amorphous InGaZnO4 (cooled at 3 K/ps), O atom (bonded to 1 In, 1 Ga and 1 Zn at 1.80 to 2.16 Å), defect-free, quenched sample 1 | r2SCAN with semicore states (remark: such values missed their lab check; a learned potential made the glass) | ¹⁷O C_Q 4.69 MHz